Calculated properties

According to HSE12s, Sc₆AlN₇ (space group Immm) (+1.6% biaxial strain in the (001) plane, other dimensions held) has a computed direct band gap of 1.669 eV, an E(ε) − E(0) of 9.712 meV atom⁻¹ and an average in-plane normal stress (+ tensile, − compressive) of 8.670 GPa.